Computed values

We ran HSE12 on the point defect In_{i}⁰ in HfZr6In (P4/mmm) (32-atom simulation cell) and found that its density of states within about 0.4 eV of the Fermi energy is 0.767 states/eV per atom.

When the point defect Ni_{i}⁰ in RhNi3Se8 (P-3m1) (36-atom simulation cell) is calculated with rVV10, the density of states within about 0.4 eV of the Fermi energy is 0.508 states/eV per atom.

When Bi substituting for Ir in Ba2IrGaN (P4/mmm) (1 in 6) is calculated with r2SCAN, the density of states within about 0.4 eV of the Fermi energy is 0.618 states/eV per atom.

When Pb substituting for In in Zr2InN (P63/mmc) (1 in 8) is calculated with BEEF-vdW, the density of states within about 0.4 eV of the Fermi energy is 0.420 states/eV per atom.

We ran r2SCAN on YScIr (Pnma) and found that its density of states within about 0.4 eV of the Fermi energy is 0.813 states/eV per atom.

When the point defect V_{S}⁰ (site 3 of 10) in NbW4S10 (Cm) (30-atom simulation cell) is calculated with rVV10, the density of states within about 0.4 eV of the Fermi energy is 0.297 states/eV per atom.

When the point defect V_{Sr}⁰ (5-fold site) in Ba2Sr3In5Sn (P-6m2) (33-atom simulation cell) is calculated with r2SCAN+SOC, the density of states within about 0.4 eV of the Fermi energy is 0.453 states/eV per atom.

We ran r2SCAN on the point defect Ge_{Si}⁰ (site 3 of 5) in ordered SnSi2.5Ge0.5C3 (P1) (28-atom simulation cell) and found that its density of states within about 0.4 eV of the Fermi energy is 0.091 states/eV per atom.

We ran OFR2 on the point defect In_{Si} (next to 1 Si, 5 Ti and 3 Zr) in Zr2Ti3Si4 (P21/c) (1 out of 16) and found that its density of states within about 0.4 eV of the Fermi energy is 0.650 states/eV per atom.

When the point defect Se_{Te} in Sc2SbTe (P4/mmm) (1 out of 8) is calculated with HSE06, the density of states within about 0.4 eV of the Fermi energy is 0.369 states/eV per atom.

When the point defect V_{Sb}⁰ in MnSnSb2O8 (Cmmm) (24-atom simulation cell) is calculated with PBEsol (remark: not the ground state), the density of states within about 0.4 eV of the Fermi energy is 0.233 states/eV per atom, the spin polarization P close to the Fermi level is 81.51 %, the net spin magnetization integrated over the cell is 5 μ_B and the maximum atom-resolved spin moment is 2.311 μ_B.

We ran HISS on the point defect Te_{Co} in PtCoO2 (R-3m) (1 out of 7) (remark: doubtful: the average over energy may be far from the value at the Fermi level itself, and can even change the other way) and found that its density of states within about 0.4 eV of the Fermi energy is 0.140 states/eV per atom.

We ran MVS on Mn5FeC2 (Pmn21) and found that its density of states within about 0.4 eV of the Fermi energy is 1.140 states/eV per atom.

We ran WC on La6Sn3O2 (I4/mmm) and found that its density of states within about 0.4 eV of the Fermi energy is 0.583 states/eV per atom.

When Ta substituting for Sc (site 3 of 3) in Sc5ZrRu6 (C2/m) (1 in 10) is calculated with SOGGA, the density of states within about 0.4 eV of the Fermi energy is 0.761 states/eV per atom.

We ran HSE06 on MgTaPd6 (P4/mmm) and found that its density of states within about 0.4 eV of the Fermi energy is 0.269 states/eV per atom.

When the point defect Ta_{Y} (next to 3 As, 2 Bi and 1 Se) in Y4BiAs2Se (P2/m) (1 out of 16) is calculated with HSE06, the density of states within about 0.4 eV of the Fermi energy is 0.237 states/eV per atom.

We ran HSE06 on the point defect Sn_{In}⁰ in InSn2Se4 (I-42d) (28-atom simulation cell) and found that its density of states within about 0.4 eV of the Fermi energy is 0.271 states/eV per atom.

We ran r2SCAN on AuCu7 (Fm-3m) and found that its density of states within about 0.4 eV of the Fermi energy is 0.302 states/eV per atom.

When the point defect Co_{Ni} (5-fold site) in La2Ni3ZnSi4 (C222) (1 out of 9) is calculated with PBEsol, the density of states within about 0.4 eV of the Fermi energy is 0.474 states/eV per atom.

When the point defect Mo_{Ti} (site 2 of 3) in ordered Hf0.25Ti0.75N (C2/m) (1 out of 18) is calculated with r2SCAN, the density of states within about 0.4 eV of the Fermi energy is 0.388 states/eV per atom.

When a neutral Sc vacancy (site 3 of 3) in Sc5PS4 (Immm) (30-atom cell) is calculated with r2SCAN, the density of states within about 0.4 eV of the Fermi energy is 0.419 states/eV per atom.

When Rh2PtAl (I-4m2) is calculated with SCAN+rVV10, the density of states within about 0.4 eV of the Fermi energy is 0.922 states/eV per atom.

We ran HSE12s on Ti3Zn3N (Fd-3m) and found that its density of states within about 0.4 eV of the Fermi energy is 0.526 states/eV per atom.

When Ni4Au2CuAg2 (C2/m) is calculated with HISS, the density of states within about 0.4 eV of the Fermi energy is 0.219 states/eV per atom, the spin polarization P close to the Fermi level is -6.94 % and the maximum atom-resolved spin moment is 0.982 μ_B.

We ran HSE06 on the point defect N_{i}⁰ in Au4In (C2/m) (30-atom simulation cell) and found that its density of states within about 0.4 eV of the Fermi energy is 0.244 states/eV per atom.

We ran SOGGA11 on a neutral O vacancy (site 5 of 5) in Fe2B2O5 (P-1) (36-atom cell) and found that its density of states within about 0.4 eV of the Fermi energy is 0.273 states/eV per atom, its spin polarization P close to the Fermi level is -99.67 %, its net spin magnetization integrated over the cell is 32 μ_B and its maximum atom-resolved spin moment is 3.657 μ_B.

When the point defect H_{i}⁰ in SrIrCoO6 (P312) (27-atom simulation cell) is calculated with PBEsol, the density of states within about 0.4 eV of the Fermi energy is 0.651 states/eV per atom, the spin polarization P close to the Fermi level is -0.30 %, the net spin magnetization integrated over the cell is 1.173 μ_B and the maximum atom-resolved spin moment is 0.301 μ_B.

When the point defect Fe_{Cu} in YZrCu4Si4 (P4/mmm) (doped with 25% iron) is calculated with vdW-DF-cx, the density of states within about 0.4 eV of the Fermi energy is 0.423 states/eV per atom, the spin polarization P close to the Fermi level is -3.86 %, the net spin magnetization integrated over the cell is 1.036 μ_B and the maximum atom-resolved spin moment is 1.007 μ_B.

We ran rSCAN on YTiIr2Al (I-4m2) and found that its density of states within about 0.4 eV of the Fermi energy is 0.692 states/eV per atom.

When the point defect V_{Cu}⁰ in Cu2Cr3SbS8 (R-3m) (28-atom simulation cell) is calculated with r2SCAN, the density of states within about 0.4 eV of the Fermi energy is 0.345 states/eV per atom, the spin polarization P close to the Fermi level is 46.99 %, the net spin magnetization integrated over the cell is 16.99 μ_B and the maximum atom-resolved spin moment is 2.851 μ_B.

When W substituting for Ta (6-fold site) in ZrTa2 (P63/mmc) (1 in 24) is calculated with r2SCAN, the density of states within about 0.4 eV of the Fermi energy is 1.379 states/eV per atom.